Calculations on BaSr3Bi2S (I4mm) with PBEsol (remark: doubtful: the cell and its end members may not have kept one structure) yield a Sr₄Bi₂S–Ba₄Bi₂S mixing energy (I4/mmm endmembers as reference) of -40.41 meV per atom.

Calculations on Bi₂Sr₂Ba₂S (I4/mmm, #139) with AM05 (remark: doubtful: the cell and its end members may not have kept one structure) yield a Sr₄Bi₂S–Ba₄Bi₂S mixing energy (I4/mmm endmembers as reference) of -81.54 meV per atom.

Calculations on Bi₂SrBa₃S (Immm, #71) with SOGGA (remark: doubtful: the cell and its end members may not have kept one structure) yield a Sr₄Bi₂S–Ba₄Bi₂S mixing energy (I4/mmm endmembers as reference) of -28.76 meV per atom.